With DFT-r2SCAN, we obtain for La5Zr3N8 (R-3m) a wavelength of the reflectance dip of 650 nm and a R_min at the reflectivity dip of 9 %.

With DFT-r2SCAN, we obtain for Sr2Zn4SnSi3 (P-4m2) a wavelength of the reflectance dip of 730 nm and a R_min at the reflectivity dip of 41 %.

Calculations on rhombohedral Y2MgP (R-3m) with r2SCAN+rVV10 yield a wavelength of the reflectance dip of 710 nm and a R_min at the reflectivity dip of 25 %.

Calculations on monoclinic Y4RhSe2S (P2/m) with DFT-r2SCAN yield a wavelength of the reflectance dip of 680 nm and a R_min at the reflectivity dip of 21 %.

Calculations on monoclinic PdPtZn4 (C2/m) with DFT-r2SCAN yield a wavelength of the reflectance dip of 410 nm and a R_min at the reflectivity dip of 43 %.

Calculations on monoclinic Sc4CoAu (C2/c) with DFT-r2SCAN yield a wavelength of the reflectance dip of 460 nm and a R_min at the reflectivity dip of 43 %.

With DFT-r2SCAN, we obtain for TaAu5 (C2/m) a wavelength of the reflectance dip of 410 nm and a R_min at the reflectivity dip of 44 %.

Calculations on tetragonal Rb2Mg5Tl3 (I4/mmm) with DFT-r2SCAN yield a wavelength of the reflectance dip of 490 nm and a R_min at the reflectivity dip of 56 %.

With DFT-r2SCAN, we obtain for monoclinic ZrPtZn11 (C2/m) a wavelength of the reflectance dip of 480 nm and a R_min at the reflectivity dip of 50 %.

Calculations on orthorhombic NbNiPd (Pmmn) with DFT-r2SCAN yield a wavelength of the reflectance dip of 480 nm and a R_min at the reflectivity dip of 54 %.

With DFT-r2SCAN, we obtain for tetragonal LaAu2GeSi (I4mm) a wavelength of the reflectance dip of 730 nm and a R_min at the reflectivity dip of 50 %.

With DFT-r2SCAN, we obtain for orthorhombic Ti2C (Pbcn) a wavelength of the reflectance dip of 420 nm and a R_min at the reflectivity dip of 41 %.

Calculations on cubic YScIr2 (Fm-3m) with DFT-r2SCAN yield a wavelength of the reflectance dip of 420 nm and a R_min at the reflectivity dip of 27 %.

With DFT-r2SCAN, we obtain for tetragonal TaIrAl (I4mm) a wavelength of the reflectance dip of 490 nm and a R_min at the reflectivity dip of 43 %.

Calculations on orthorhombic VFe4Ga (Cmmm) with DFT-r2SCAN yield a wavelength of the reflectance dip of 500 nm and a R_min at the reflectivity dip of 53 %.

Calculations on tetragonal LaCu2ZnAl (I-4m2) with DFT-r2SCAN yield a wavelength of the reflectance dip of 650 nm and a R_min at the reflectivity dip of 57 %.

Calculations on CrFe (Cmme) with DFT-r2SCAN yield a wavelength of the reflectance dip of 470 nm and a R_min at the reflectivity dip of 59 %.

Calculations on cubic TiVMn2 (Fm-3m) with DFT-r2SCAN yield a wavelength of the reflectance dip of 430 nm and a R_min at the reflectivity dip of 47 %.

Calculations on hexagonal CaCuGe (P63/mmc) with DFT-r2SCAN yield a wavelength of the reflectance dip of 630 nm and a R_min at the reflectivity dip of 48 %.

Calculations on monoclinic BaAgAuBi2 (P21/m) with r2SCAN+rVV10 yield a wavelength of the reflectance dip of 550 nm and a R_min at the reflectivity dip of 45 %.

Calculations on tetragonal Y2AgO4 (I4/mmm) with DFT-r2SCAN yield a wavelength of the reflectance dip of 550 nm and a R_min at the reflectivity dip of 5 %.

Calculations on Zr3NiIr2Ga3 (P-62m) with DFT-r2SCAN yield a wavelength of the reflectance dip of 560 nm and a R_min at the reflectivity dip of 48 %.

Calculations on BaRhIrGe2 (I-4m2) with DFT-r2SCAN yield a wavelength of the reflectance dip of 410 nm and a R_min at the reflectivity dip of 40 %.

Calculations on cubic EuPd3B (Pm-3m) with DFT-r2SCAN yield a wavelength of the reflectance dip of 720 nm and a R_min at the reflectivity dip of 38 %.

Calculations on orthorhombic Sc6PtAu5 (Immm) with DFT-r2SCAN yield a wavelength of the reflectance dip of 490 nm and a R_min at the reflectivity dip of 22 %.

With DFT-r2SCAN, we obtain for hexagonal Mg2NiSn (P63/mmc) a wavelength of the reflectance dip of 400 nm and a R_min at the reflectivity dip of 55 %.

Calculations on tetragonal Sc2NiAg (P4/mmm) with DFT-r2SCAN yield a wavelength of the reflectance dip of 430 nm and a R_min at the reflectivity dip of 36 %.

With DFT-r2SCAN, we obtain for Sc5Mg2Hf (I4/mmm) a wavelength of the reflectance dip of 740 nm and a R_min at the reflectivity dip of 52 %.

Calculations on Ag5SF5 (C2/m) with DFT-r2SCAN yield a wavelength of the reflectance dip of 400 nm and a R_min at the reflectivity dip of 5 %.

Calculations on VFeAu (I4mm) with DFT-r2SCAN yield a wavelength of the reflectance dip of 720 nm and a R_min at the reflectivity dip of 55 %.

Calculations on tetragonal La2Sc2Ge2C (I4/mmm) with DFT-r2SCAN yield a wavelength of the reflectance dip of 410 nm and a R_min at the reflectivity dip of 37 %.

Calculations on hexagonal BaAu5 (P6/mmm) with DFT-r2SCAN yield a wavelength of the reflectance dip of 500 nm and a R_min at the reflectivity dip of 39 %.